Calculated properties

Compound & Case & Method & Remark & Result \\
\hline
gas-phase oxidative addition Ru(Me-amd)2(CO) + HCl → RuH(Me-amd)2Cl(CO) & Me-amd: N,N'-dimethylacetamidinate & ωB97X-D3(BJ) & - & transition-state entropy at 298 K and 1 bar (relative to the separated reactants, singlet path, step 1 of 2) -137.2 J/(mol K); zero-point contribution to the transition-state enthalpy (relative to the separated reactants, singlet path, step 1 of 2) 3.9 kJ/mol \\
m-HfO₂ & Mg_{Hf}–Cuᵢ center, most stable configuration of each charge state & DFT-r2SCAN & not checked against measurements & relaxation volume (charge 0) 5.0 Å³ \\